formula, space group, case, functional, remark, result
Ru(0001) (clean surface), -, "reaction Ru(EtCp)2 → C14H17Ru* + H* (by C-H scission; Ru(EtCp)2 = bis(ethylcyclopentadienyl)ruthenium) at a full inhibitor layer of isopropanol (bound by iPrOH → C3H7O* + ½ H2; 3.8 per nm²), supercell area of 1.57 nm²", optB88-vdW//r2SCAN+rVV10, "not checked against measurements; the inhibitors move aside, over an unknown barrier", "reaction energy to the adsorbed products, relative to the separated reactants 0.00 eV"
non-crystalline InGaZnO₄, -, "O atom (bonded to 1 Ga and 3 Zn; 3.45 Å from the defect) at interstitial H (charge +1; as a hydroxyl; nearest metals Ga at 2.5 Å, Zn at 2.5 Å, Zn at 2.5 Å, Zn at 2.6 Å and Ga at 3.0 Å)", HSE06 on r2SCAN geometries, such values missed their lab check; a learned potential made the glass, nuclear quadrupole coupling constant C_Q of ¹⁷O -2.69 MHz
trigonal silica (SiO₂), "P3₁21, no. 152", "low-quartz structure, shear plane (0001), shear direction [-12-10], all other stresses zero", r2SCAN, "the indices depend on the axes' setting, which may be turned 180° about c from the usual one; past the first instability in r2SCAN", lowest q = 0 optic-mode frequency at shear strain γ = 14% (negative for an unstable mode) 1.95 THz
Si dangling bond with two Ge back bonds and one O back bond near the interface between a HfO₂/SiO₂ stack and Si₀.₇₅Ge₀.₂₅(001) strained to the Si lattice constant, -, "0.4 Å into the Si0.75Ge0.25 from interface 4, the lower (001) face of Si0.75Ge0.25 against SiO2, total charge 0, reaction: among the atoms of Si-H + HCl, a step that breaks Si-H, O-H and Hf-Cl and forms Si-Cl and H-H", HISS, one path at one site in one model; a more direct path may be much lower; not checked against measurements, forward activation energy 2.48 eV
cubic ruthenium aluminide (RuAl), "Pm-3m, no. 221", "Cu_Ru at the (110) APB, R = 1/2[1-11], after in-plane sliding away from the ideal structure", r2SCAN, -, "shortest interatomic distance from Cu at the site adjacent to the fault plane (closest site) 2.591 Å; distance between Cu and its closest neighboring atom, far from the fault 2.636 Å; V_rel (far from the fault) -0.7 Å3"
reaction H2* → 2 H* on Al/Ni-terminated NiAl(110) precovered with 8.5 O per nm², -, A = 0.94 nm², harmonic transition-state theory on optB88-vdW//rev-vdW-DF2, the same calculation in rev-vdW-DF2 missed its lab check on clean surfaces' barriers, "log10(kf/s⁻¹) at 200 °C 5.5; log10(kf/s⁻¹) at 300 °C 6.3; log10(kf/s⁻¹) at 400 °C 7.0; log10 kb (s⁻¹ per site, unit coverages) at 300 °C 11.5; log10 of the reactive sticking probability at 300 °C, assuming no blocking by the layer -5.6"
the gas-phase reaction MoO2Br2 + cyclo[NHSiH2NHSiH2] → MoO2(cyclo[NSiH2NHSiH2])Br + HBr, -, second reactant: a molecular model of a silazane ring of two Si; surface modeled: silicon nitride, ωB97M-V//ωB97X-D3(BJ), -, Eckart transmission coefficient for the highest-energy transition state at 100 °C 1.4; Eckart transmission coefficient for the highest-energy transition state at 200 °C 1.2; Eckart transmission coefficient for the highest-energy transition state at 300 °C 1.2; Eckart transmission coefficient for the highest-energy transition state at 400 °C 1.1
gas-phase reaction Ta(tBu)Cl4 → TaHCl4 + Me2C=CH2, -, -, PBE0-D3(BJ), -, size of the imaginary frequency along the reaction coordinate at the transition state 463 cm-1; transition-state C-H bond length (bond being broken) 1.590 Å; transition-state Ta-C bond length (bond being broken) 2.638 Å; Ta-H distance of the forming bond at the TS 1.764 Å
isolated system of one neutral helium atom and one neutral argon atom, -, "lowest state found, impact parameter b = 0, vs. Ecm", scalar-relativistic r2SCAN, this method missed its lab check on noble gases' repulsion below 80 eV, distance of closest approach at 1000 eV 0.1906 Å; distance of closest approach at 3000 eV 0.0963 Å
amorphous Ta₂O₅ surface bearing 4.7 OH groups per nm², -, "reaction O-H* + Ru(C6H6)(chd) → O-Ru(chd)(C6H6·H)* (Ru(C6H6)(chd) = (benzene)(1,3-cyclohexadiene)ruthenium), supercell area of 1.27 nm²", rev-vdW-DF2//r2SCAN+rVV10, not checked against measurements; one patch of a glass that a learned potential made; the slab has a lower form, "reaction energy from the separated reactants to the adsorbed products, with the surface annealed -0.42 eV"
reaction Co(acac)2(g) + 2 SiH3CH3(g) → CoSi2(s) + 2 C2H4(g) + 2 C2H2(g) + 4 CO(g) + 7 H2(g), -, acac: acetylacetonate, ωB97M-V with measured sublimation enthalpies and rev-vdW-DF2's formation energy of the solid, this method missed its lab check, heat of reaction at 298 K (ΔH) 9.02 eV
hydrolysis of Si(GeH₃)(OH)₂–GeH₃ (a cluster mimicking SiGe) at the Si–Ge bond promoted by NH₃(aq), -, "explicit solvation by 3 further H2O, 1 mol dm⁻³ etchant, by an associative mechanism", PBE0-D3(BJ)/SMD//B3LYP-D4, this method missed its lab check; the change with temperature is unreliable; ωB97M-V's barriers for Ge and SiGe are far above those from measured etch rates, "log10 k (Eyring, per bond, k in s⁻¹, 80 °C, 1 M etchant) 2.8"
polar orthorhombic Hf₀.₅Zr₀.₅O₂ (space group 29) with cation-site Mg at 3.12% and compensating O vacancies on 1.56% of the O sublattice, -, "Zr₁₆Hf₁₅MgO₆₃ SQS (one configuration), (111) film strained biaxially by -1%, collective polarization reversal, o-t-o path", r2SCAN, not checked against measurements, "polarization switching barrier 51.4 meV per formula unit; energy of the polarization-reversed state with respect to the starting state, for a fixed dopant arrangement 12.4 meV per formula unit; spontaneous polarization Ps (half the switched charge along c) 49.6 μC cm⁻²"
the Si vacancy on Ru/Si-terminated CsCl-type RuSi(211), -, ideal cut, r2SCAN, not checked against measurements; this ideal face wouldn't be stable in equilibrium, "Vineyard prefactor for hopping across [01-1] 12 THz; unstable-mode frequency at the saddle point, across [01-1] (magnitude) 3.0 THz"
TiCl₄ on GaN(10-10) with each top-layer Ga capped by one F and each top-layer N by one H, -, "coverage 1.01 per nm², reacted: split into TiFCl3 (with F from the surface, on F) and Cl (on Ga), 1 Ti-Cl bond opened", RPBE-D3//r2SCAN+rVV10, not checked against measurements; other products may be lower, adsorption energy of the reacted state relative to the gas-phase molecule (negative if exothermic) -1.32 eV
N-decorated O vacancy near the interface of amorphous Al₂O₃ on amorphous InGaZn₄O₇, -, 0.1 Å into the a-Al₂O₃ from interface 1, TASK, one site in one model; shallow levels aren't counted; includes a wider rearrangement of the stack, equilibrium trap charge state with EF at Ev of a-InGaZn₄O₇ 2 e; thermodynamically stable charge state for EF at the a-InGaZn₄O₇ CBM -1 e
Cl_ad on the Si-terminated surface of (210)-oriented HfSi (cell edges b < c < a), -, -, detailed balance with unit sticking on rev-vdW-DF2, this method missed its lab check on binding energies, log10 of the desorption rate constant in s⁻¹ at 200 °C -28.6; log10 of the desorption rate constant in s⁻¹ at 300 °C -21.1; log10 of the desorption rate constant in s⁻¹ at 400 °C -15.9
the reaction cyclo[C(CH3)(SiCl2)CHCHCHCH]* → cyclo[C(CH3)(SiCl)CHCHCHCH]* + Cl* on Si-terminated PtSi(011) (axes b < a < c), -, -, rev-vdW-DF2, not checked against measurements; the surface itself rearranges, ΔEr (each adsorbed species calculated separately) -0.07 eV
the gas-phase reaction Ru(EtCp)(dmpd) + SiH(NH2)3 → RuH(dmpd) + Si(NH2)3(cyclo[C(CH2CH3)CHCHCHCH]), -, "second reactant: a molecular model of a hydride on nitride; surface modeled: silicon nitride; dmpd: 2,4-dimethylpentadienyl", ωB97X-D3(BJ), -, "Ru–C bond distance (reacting bond, first reactant) 2.18 Å; Ru–C Mayer bond order in the first reactant (reacting bond) 2.23; Hirshfeld stockholder charge of the first reactant's ruthenium atom 0.34 e; r(Si-H) for the reacting bond of reactant 2 1.49 Å; MBO of the reacting Si–H bond in reactant 2 0.95; Hirshfeld atomic charge q(Si) in the second reactant 0.42 e"
Cu(111) (clean surface), -, "reaction HfCl4 → HfCl3* + Cl*, supercell area of 0.88 nm²", RPBE//r2SCAN+rVV10, not checked against measurements, "reaction energy to the adsorbed products, relative to the separated reactants 0.69 eV"
gaseous AlCl(NMe2)2, -, name: chlorobis(dimethylamido)aluminium, PBE0-D3(BJ)//ωB97X-D3(BJ), -, vertical ionisation energy (VIE) 7.84 eV
amorphous Al2O3 with 7.2 OH per nm², -, "reaction OH* + imidazole → N2C3H3* + H2O, 1.11 nm² cell", r2SCAN+rVV10, one patch of a glass that a learned potential made; other bonds change too; the slab has a lower form, dTS(H–O) of the bond formed in the reaction 1.12 Å; dTS(Al–N) of the bond formed in the reaction 2.19 Å; dTS(N–H) of the bond cleaved in the reaction 1.45 Å; dTS(Al–O) of the bond cleaved in the reaction 1.95 Å; lower bound on the saddle-point imaginary frequency 220 cm-1; ZPE correction to ETS (reference: separated reactants) -0.01 eV
cubic platinum (Pt), "Fm-3m, no. 225", scandium replacing platinum at the intrinsic stacking fault on the (111) plane, r2SCAN, this method missed its lab check, "change in fault energy per 1% of sites, estimated for a dilute random solid solution -9.8 mJ/m²"
gas-phase reaction SiH₂Cl₂ + HN(CH₃)₂ → SiHCl₂N(CH₃)₂ + H₂, -, -, transition-state theory with Eckart tunneling on r2SCAN-D4//ωB97X-D3(BJ), the same calculation in ωB97M-V missed its lab check on rates, "log10 k at 100 °C (high-pressure limit, k in cm³ molecule⁻¹ s⁻¹) -28.0; log10 k at 200 °C (high-pressure limit, k in cm³ molecule⁻¹ s⁻¹) -25.3; log10 k at 300 °C (high-pressure limit, k in cm³ molecule⁻¹ s⁻¹) -23.5; log10 k at 400 °C (high-pressure limit, k in cm³ molecule⁻¹ s⁻¹) -22.1"
dissociation step Zn(C5H7O2)* → Zn* + C5H7O2* (C5H7O2 = acetylacetonate) on Co(0001), -, acac: acetylacetonate, rev-vdW-DF2, the saddle is mainly another motion than the bond's breaking, "breaking Zn-O bond distance at the TS 2.03 Å; ν‡ (magnitude of the imaginary frequency, fixed slab) 103 cm-1; q_Bader(ads) at the TS -0.72 e; ZPE(TS) − ZPE(reactant state) -0.08 eV"
isolated system of one neutral titanium atom and one neutral niobium atom, -, "lowest-lying state found, measured from the free-atom dissociation limit", scalar-relativistic PBE0, not checked against measurements, V(r = 1.2 Å) 38.38 eV; V(r = 1.3 Å) 21.67 eV; V(r = 1.4 Å) 11.25 eV; V(r = 1.5 Å) 4.996 eV; V(r = 1.6 Å) 1.184 eV; V(r = 1.8 Å) -1.842 eV
amorphous 3:1:1 indium-gallium-zinc oxide, -, "O atom (bonded to 4 In; 2.68 Å from the defect) at an O vacancy holding one H (charge +1; as H on metal; the missing O was bonded to 1 In and 3 Zn; nearest metals Zn at 2.0 Å, Zn at 2.1 Å, Zn at 2.4 Å, In at 2.5 Å and In at 3.0 Å)", HSE06 on r2SCAN geometries, such values missed their lab check; a learned potential made the glass, nuclear quadrupole coupling constant C_Q of ¹⁷O -2.35 MHz
monoclinic hafnia, "P2₁/c, no. 14", "vacant oxygen site (Va_O), charge -1, spin 1/2, on the O site with 4 Hf at a mean 2.20 Å, about C1 symmetry, nucleus: Hf with 6 O at 2.09 to 2.21 Å, 3.26 Å from the atom with the most spin", HSE06, "hardly checked against measurements for such a metal; the orbital term is left out, and may be large; the isotropic part lacks core polarization", A_iso(¹⁷⁷Hf) -17.6 MHz; ¹⁷⁷Hf dipolar HFC A_dip (A∥ = A_iso + 2A_dip) 7.40 MHz
cubic scandium trialuminide (Al₃Sc), "Pm-3m, no. 221", "Sc-site Mn at the (111) superlattice intrinsic stacking fault, R = 1/3[-1-12]", PBEsol on r2SCAN geometries, not checked against measurements; the reference site may not be converged, "E_seg at the site nearest the fault plane, negative for binding -0.179 eV"
gas-phase dissociation SiCl3(dmae)⁺ → SiCl2(dmae) + Cl⁺, -, dmae: 2-dimethylaminoethoxo, ωB97M-V//ωB97X-D3(BJ), not checked against measurements, ΔE_diss(0 K) 9.82 eV
SiC adsorbed on Al-terminated theta-CuAl₂(001), -, -, rev-vdW-DF2, this method missed its lab check, "ΔE_form with CH₄, SiH₄ and H₂ gases as the energy reference 1.91 eV"
amorphous 1:1:2 indium-gallium-zinc oxide, -, "Zn atom (neighbours O at 1.95, 1.98 and 2.07 Å; H at 1.58 Å; nearest metal Zn at 2.81 Å; 1.58 Å from the defect) at an O vacancy holding one H (charge -1; as H on metal; the missing O was bonded to 1 In and 2 Zn; nearest metals Zn at 1.6 Å, Zn at 1.9 Å, In at 2.0 Å, Zn at 3.0 Å and Zn at 3.1 Å)", HSE06 on r2SCAN geometries, "such values missed their lab check; a learned potential made the glass; it may ionize in a larger cell; metals trap two of the electrons, and in HSE06 such forms are almost never as stable as charge +1", ⁶⁷Zn quadrupole coupling constant (C_Q) -25.2 MHz; quadrupole asymmetry parameter η 0.63